Calculated properties

- B6 Cr2 Ta1 (space group P6/mmm): DFT-r2SCAN volume 8 Å³ per atom